Calculated properties

compound & space group & system & functional & remark & result & lab value \\
\hline
AlCuAgBaSe$_{4}$ & I$\bar{4}$ & wavelength: 1064, thickness: 10 & r²SCAN+rVV10 & - & solar absorption efficiency of a flat surface 78 %; visible light transmission (VLT) at 10 nm film thickness 74 % & - \\
Al$_{5}$Nb & C2/m & - & r2SCAN meta-GGA & - & atomic volume 16.1 A^3/atom & - \\
ZnAl4P4S & Imm2 & temperature: 300, grain: 20 & Boltzmann equation in PET-MAD, on a structure that the potential relaxed and DFT didn't & - & mean lattice thermal conductivity κ$_{L}$ at 300 K (BTE, machine learning potential) 16.05 W/m-K; lattice thermal conductivity (LTC) along the highest-LTC direction, MLFF-based BTE, 300 K 20.27 W/m-K; lattice thermal conductivity along the least conductive direction at 300 K (BTE, machine-learned potential) 8.69 W/m-K; max/min LTC anisotropy at 300 K (MLIP-BTE) 2.33; isotopically pure mean κ$_{L}$ at 300 K (MLIP, BTE) 16.33 W/m-K; average phonon linewidth as a percentage of frequency at 300 K from a BTE calculation with a machine learning potential (MLP) 0.80 % & - \\
Lu4Bi3 & I-43d & - & r²SCAN+rVV10 & - & net magnetization 0.40 μB/atom & - \\
NaLiMo2O2Br2F8 & P-1 & - & r²SCAN+rVV10 & - & density 3.75 g/cm3; decomposition energy ΔE$_{d}$ (compound minus competing phases) 33 meV atom⁻¹; atomization energy per atom 4.31 eV per atom & - \\
YNa$_{3}$Br$_{6}$ & P2$_{1}$/c & (100) facet & r2SCAN meta-GGA & - & surface energy per unit area 0.20 J/m^2 & - \\
Ca$_{2}$TeF$_{2}$ & P$\bar{3}$m1 & - & r2SCAN meta-GGA & - & electronic contribution to the dielectric constant 3.86; lowest zone-center optical phonon frequency 123 1/cm; highest Γ-point phonon frequency including LO–TO splitting 443 1/cm; lowest polar phonon frequency 123 1/cm; birefringence in the static limit 0.8 & - \\
NiBi$_{2}$O$_{4}$ & P4/ncc & temperature: 600, bands: hse06, carriers: holes, doping: 19 & perturbation theory (r²SCAN+U) & - & electronic contribution to the dielectric constant as entered in AMSET 6.2 & - \\
Al$_{2}$NaGeAs & P3m1 & (01$\bar{1}$1) facet & r²SCAN+rVV10 & - & surface energy per unit area 0.64 J/m^2 & - \\
BeSiP2 & P-4m2 & - & HISS & - & HISS-predicted energy gap 2.01 eV; computed difference between the lowest direct and fundamental band gaps (E$_{dir}$ − E$_{g}$) in HISS 0.06 eV & - \\
YCCl & C2/m & - & r2SCAN meta-GGA & - & reflectance difference between polarizations at 555 nm 78 points & - \\
SnHgSe$_{3}$ & C222 & (710) facet & r²SCAN+rVV10 & - & surface energy per unit area 0.46 J/m^2 & - \\
VTi$_{5}$C$_{4}$ & C2/m & - & r2SCAN meta-GGA & - & ħω_p (r²SCAN) 2.67 eV; r2SCAN resistivity of a square wire of width 8 nm at 300 K 74.0 μΩ·cm; phonon-limited resistivity at 77 K from the Ziman formula (r2SCAN) 7.09 μΩ·cm; Drude momentum relaxation time at T = 300 K calculated with r²SCAN 8.8 fs; temperature coefficient of resistivity (TCR) due to electron-phonon scattering at 300 K, calculated with r2SCAN 0.436 % per K; ratio of the resistivity along the least conductive direction to that along the most conductive 1.94 & - \\
Rh$_{3}$Fe$_{2}$Mn & P$\bar{3}$m1 & - & r2SCAN meta-GGA & - & shear elastic modulus 109 GPa; Young's modulus E 277 GPa & - \\
SnIn$_{2}$ZnAs$_{4}$ & I$\bar{4}$ & (001) facet & r²SCAN+rVV10 & may be polar & surface energy per unit area 1.01 J/m^2 & - \\
Cr$_{2}$BeO$_{4}$ & Fd$\bar{3}$m & - & r²SCAN+U & - & site magnetic moment (max.) 2.38 μB; volume magnetization μ$_{0M}$ 0.00 T; energy advantage of parallel spin alignment over the best alternative arrangement -128 meV per magnetic atom & Cr2BeO4 (Pnma): ordered moment 2.75 μB (for Cr, 4.2 K, Cr II site) \\
Ac$_{2}$O$_{2}$Te$_{5}$ & Cmcm & - & r2SCAN meta-GGA & - & reflectance difference between polarizations at 633 nm 78 points & - \\
Cs4HgGa12Sb6P4 & I-42m & - & r2SCAN meta-GGA & - & incompressibility 49 GPa & - \\
Ga$_{3}$Ni$_{8}$TiMg$_{3}$Ge & Pm$\bar{3}$m & - & a learned potential, quasi-harmonic to first order, on a structure that the potential relaxed and DFT didn't & - & α$_{L}$ (directional avg., 300 K, ML potential) 15.7 ×10⁻⁶ K⁻¹; mean α$_{L}$ (ML potential, 300–1000 K) 16.5 ×10⁻⁶ K⁻¹; mean Grüneisen constant at 300 K using a machine-learned force field 2.11; thermal pressure coefficient at 300 K from a machine-learning potential 6.41 MPa/K; lattice thermal expansion coefficient (1/a)(da/dT) at 300 K with an ML potential 15.7 ×10⁻⁶ K⁻¹; b-axis CTE at 300 K (ML potential) 15.7 ×10⁻⁶ K⁻¹ & - \\
Fe$_{2}$CoTe$_{3}$ & Imm2 & - & r2SCAN meta-GGA & - & computed minimum direct energy gap 0.57 eV & - \\
ZnBa$_{2}$F$_{6}$ & I4/mmm & - & r2SCAN meta-GGA & - & density 5.56 g/cm3; decomposition energy ΔE$_{d}$ (compound minus competing phases) 4 meV atom⁻¹; atomization energy per atom 4.87 eV per atom & - \\
Ba2ZrNbO6 & Fm-3m & (210) surface & r2SCAN meta-GGA & - & surface energy per unit area 1.35 J/m^2 & - \\
NiYSi$_{2}$ & Cmcm & - & r2SCAN meta-GGA & - & enthalpy of formation -0.87 eV per atom & - \\
Sn$_{2}$Co$_{3}$V$_{2}$ & R3m & - & r2SCAN meta-GGA & the magnetic order is undecided & net magnetization 0.43 μB/atom & - \\